First-principles data

## IrNi4Fe (Cmmm, no. 65)
r2SCAN results
sizes of spin moments (with spin-orbit coupling, Fe): 3.17 μB
sizes of spin moments (with spin-orbit coupling, Ni): 0.81 μB
sizes of spin moments (with spin-orbit coupling, Ir): 0.66 μB
net spin moment (with spin-orbit coupling): 6.74 μB per formula unit

## YLa3As4 (Cmmm, no. 65)
r2SCAN+rVV10 results
field gradient Vzz (Y): -0.31 ×10²¹ V/m²
field gradient's asymmetry (Y): 0.10

## Ga2RhMgSc4 (R-3m, no. 166)
r2SCAN results
plasma frequency: 3.30 eV
rms Fermi velocity: 4.02 ×10⁵ m/s
resistivity times mean free path: 19.5 ×10⁻¹⁶ Ω m²
lowest plasma frequency: 3.20 eV
highest plasma frequency: 3.50 eV
resistivity times mean free path along best axis: 17.2 ×10⁻¹⁶ Ω m²

## CaN2H6Cl2 (Imma, no. 74)
r2SCAN+rVV10 results
field gradient Vzz (Ca): -3.61 ×10²¹ V/m²
field gradient's asymmetry (Ca): 0.25
quadrupole coupling size (Ca): 3.56 MHz
highest NQR line (Ca): 0.758 MHz
field gradient Vzz (N): -7.06 ×10²¹ V/m²
field gradient's asymmetry (N): 0.00

## BiK2Cs (Fm-3m, no. 225)
r2SCAN+rVV10 results
volume: 41.0 Å³/atom

## CuY2Ge4O12 (P-1, no. 2)
r2SCAN results
shear modulus: 43.2 GPa
Young's modulus: 114 GPa
Poisson ratio: 0.31
density: 4.79 g/cm³
hydrostatic bulk modulus: 93.0 GPa
universal anisotropy index: 1.1

## B19 PtV (Pmma, no. 51)
r2SCAN results
states at Fermi level with spin-orbit coupling: 0.47 per eV per atom
cohesive energy with spin-orbit coupling: 5.56 eV/atom

## Hf6CO (P-31c)
r2SCAN results
permittivity at 633 nm (ε1): 4.8
permittivity at 633 nm (ε2): 18

## Sr2Ag3InGa4 (P-4m2)
r2SCAN results
unscreened plasma energy of free electrons: 5.25 eV
least unscreened plasma energy over polarisations: 4.11 eV
lowest plasmon: 11.62 eV
plasmonic quality −ε1/ε2 at 633 nm: 0.75
sunlight absorbed by an opaque piece: 32 %
daylight through a 10 nm film: 34 %

## ordered Ba0.5Sr0.5AlGe (P-3m1, no. 164)
r2SCAN results
volume: 27.0 Å³/atom

## Ga6B5O15F3 (P63/m, no. 176)
r2SCAN shifted to the HSE06 gap results
onset of direct absorption at 1 per μm: 7.27 eV
calculated onset above band gap: 0.65 eV
onset of direct absorption at 10 per μm: 8.07 eV
direct absorption at 589 nm: 0.00 per μm
efficiency of an ideal solar cell 0.5 μm thick by direct absorption: 0.0 %

## Y8As3PS3 (R-3m, no. 166)
r2SCAN results
mean interband ε2 from 800 to 2500 nm: 16

## Zn2ZrGe (P4/mmm, no. 123)
r2SCAN results
shear modulus: 63.9 GPa
Young's modulus: 161 GPa
Poisson ratio: 0.26
density: 7.46 g/cm³
hydrostatic bulk modulus: 111 GPa
universal anisotropy index: 0.04

## Ga2NiLa5 (Pbam, no. 55)
r2SCAN results
colour CIELAB (L*): 81
colour CIELAB (a*): -2
colour CIELAB (b*): 3
colour CIELAB (C*): 3

## Hf3Ag2OF12 (R-3m, no. 166)
r2SCAN results
r2SCAN gap without the coupling: 3.52 eV

## K3Rb2AtO6 (C2/m, no. 12)
r2SCAN shifted to the HSE06 gap results
refractive index at 589 nm (along a): 1.81
refractive index at 589 nm (along b): 1.82
refractive index at 589 nm (perpendicular to the ab plane): 1.83